DFT results

formula, system, functional, share of 193 nm light that the free film absorbs [%]
CuAuRb2Te2, "slab model of the (100) surface, slab thickness of about 8 Å, surface indexed in the ordered cell", HISS, 14.19